tetragonal AlGaNP [P-4m2] | optB86b-vdW | electronic density of states near the Fermi level (within about 0.4 eV): 0.101 states/eV per atom
tetragonal Al4InZn3Sr2 [P-4m2] | HSE12s | electronic density of states near the Fermi level (within about 0.4 eV): 0.286 states/eV per atom
monoclinic Zn2Cu7Y3 [C2/m], Ta_Y defect (16-fold site), 1 in 9 | vdW-DF3-opt1 | electronic density of states near the Fermi level (within about 0.4 eV): 0.643 states/eV per atom
Pd [Fm-3m], Ta substituting for Pd, 3.7% Ta | DFT (PBEsol) | electronic density of states near the Fermi level (within about 0.4 eV): 1.385 states/eV per atom
D019 Co3W, Au_Co defect, 1 in 18 | BEEF-vdW | electronic density of states near the Fermi level (within about 0.4 eV): 0.889 states/eV per atom | spin polarization near the Fermi level: -8.92 % | total spin magnetic moment of the cell: 4.417 Bohr magnetons | largest single-site spin moment (m_max): 0.389 Bohr magnetons
tetragonal Al4CuPd3La2 [P-4m2] | HISS | electronic density of states near the Fermi level (within about 0.4 eV): 0.568 states/eV per atom
FeIr3 [Pm-3m], Bi substituting for Fe, 1 in 8 | hybrid DFT (HSE06) | electronic density of states near the Fermi level (within about 0.4 eV): 0.652 states/eV per atom | spin polarization near the Fermi level: 11.60 % | total spin magnetic moment of the cell: 28.84 Bohr magnetons | largest single-site spin moment (m_max): 3.664 Bohr magnetons
hexagonal Rh3BaB2 [P6/mmm], Fe_Rh defect, 1 in 18 | hybrid DFT (HSE06) | electronic density of states near the Fermi level (within about 0.4 eV): 0.188 states/eV per atom
tetragonal AgCa2 [I4/mcm], O_i^0 defect, 24-atom cell | DFT-LDA | electronic density of states near the Fermi level (within about 0.4 eV): 0.707 states/eV per atom
hexagonal Al9Ni2Ba [P6/mmm], Cu_Ni defect, 1 in 4 | rev-vdW-DF2 | electronic density of states near the Fermi level (within about 0.4 eV): 0.372 states/eV per atom
hexagonal Sn3NiIr2Sc3 [P-62m], In_Sn defect, 16.7% In | hybrid DFT (HSE06) | electronic density of states near the Fermi level (within about 0.4 eV): 0.283 states/eV per atom
BaCo2Ga9 [P6/mmm], neutral Ga-on-Co antisite, 24-atom cell | DFT (PBEsol) | electronic density of states near the Fermi level (within about 0.4 eV): 0.354 states/eV per atom
delta-Al3FeSi2 [Pbcn] | HISS | electronic density of states near the Fermi level (within about 0.4 eV): 0.200 states/eV per atom
rhombohedral molybdenum diboride, Na_Mo defect, 1 in 8 | DFT (r2SCAN) | electronic density of states near the Fermi level (within about 0.4 eV): 0.245 states/eV per atom
hexagonal dinickel germanide [P6_3/mmc], Cr_Ge defect, 8.33% Cr | DFT (r2SCAN) | electronic density of states near the Fermi level (within about 0.4 eV): 0.606 states/eV per atom | spin polarization near the Fermi level: 6.16 % | total spin magnetic moment of the cell: 4.169 Bohr magnetons | largest single-site spin moment (m_max): 3.009 Bohr magnetons
VIr3 [Pm-3m] | hybrid DFT (HSE06) | electronic density of states near the Fermi level (within about 0.4 eV): 0.364 states/eV per atom
Y2IrNi [Fm-3m], neutral Y vacancy, 32-atom cell | DFT (r2SCAN) | electronic density of states near the Fermi level (within about 0.4 eV): 0.502 states/eV per atom
trigonal W3NbS3Se5 [P3m1] | hybrid DFT (HSE06) | electronic density of states near the Fermi level (within about 0.4 eV): 0.215 states/eV per atom
Cu3Sn [P63/mmc], Au substituting for Sn, 1 in 6 | optB86b-vdW | electronic density of states near the Fermi level (within about 0.4 eV): 0.291 states/eV per atom
6H-FeBaO3 [P6_3/mmc], Na_Ba defect (site 2 of 2), 1 in 6 | r²SCAN+rVV10 | electronic density of states near the Fermi level (within about 0.4 eV): 0.171 states/eV per atom | spin polarization near the Fermi level: -90.37 % | total spin magnetic moment of the cell: 21 Bohr magnetons | largest single-site spin moment (m_max): 3.777 Bohr magnetons
trigonal Zn3PdPt2Zr3 [P31m], Hg_Zn defect, 1 in 9 | DFT-LDA | electronic density of states near the Fermi level (within about 0.4 eV): 0.639 states/eV per atom
monoclinic Nb3CN2 [P2_1] | r²SCAN+SOC | electronic density of states near the Fermi level (within about 0.4 eV): 0.336 states/eV per atom
TaRuB [Pmma], Nb substituting for Ta (11-fold site), 1 in 12 | DFT (PBEsol) (remark: doubtful: the cells may differ in a second way, such as a distortion that only some of them made, so their differences needn't come from the stated change) | electronic density of states near the Fermi level (within about 0.4 eV): 0.491 states/eV per atom
Pd2B [Pnnm] | HSEsol | electronic density of states near the Fermi level (within about 0.4 eV): 0.204 states/eV per atom
orthorhombic InSr3O [Pmma] | r²SCAN+D3(BJ) | electronic density of states near the Fermi level (within about 0.4 eV): 0.504 states/eV per atom
trigonal Sn6Au2NiPd6 [P3m1], In_Sn defect (site 4 of 6), 1 in 18 | DFT (r2SCAN) | electronic density of states near the Fermi level (within about 0.4 eV): 0.389 states/eV per atom
trigonal NiRhP [P31m] | DFT (PBEsol) | electronic density of states near the Fermi level (within about 0.4 eV): 0.472 states/eV per atom
VSnS2Se2 [P-3m1] | PBEsol+SOC | electronic density of states near the Fermi level (within about 0.4 eV): 0.382 states/eV per atom | largest single-site spin moment (m_max): 1.156 Bohr magnetons | max. abs. orbital moment on a single atom: 0.011 Bohr magnetons
tetragonal GaIn5Ca2 [I4/mmm], Pb_In defect (next to 4 Ca, 2 Ga and 6 In), 1 in 20 | hybrid DFT (HSE06) | electronic density of states near the Fermi level (within about 0.4 eV): 0.432 states/eV per atom
monoclinic Ga3In3N4As2 [Cm], Vac_In^0 defect (next to 1 N), 36-atom cell | r²SCAN+SOC | electronic density of states near the Fermi level (within about 0.4 eV): 0.114 states/eV per atom
tetragonal Zr4N3 [I4/mmm], N_i^0 defect, 35-atom cell | hybrid DFT (HSE06) | electronic density of states near the Fermi level (within about 0.4 eV): 0.329 states/eV per atom
A15 Cr3Ge, Ga_Ge defect, 12.5% Ga | DFT (PBEsol) | electronic density of states near the Fermi level (within about 0.4 eV): 0.735 states/eV per atom